Calculated properties

[r²SCAN+rVV10] R-type WS₂ homobilayer with AbA BcB stacking, at -1% biaxial strain, sites lettered from the bottom, anions in capitals (remark: not checked against measurements): interlayer charge transfer (electrons moved from the lower to the upper layer) = 1.52 ×10¹² cm⁻²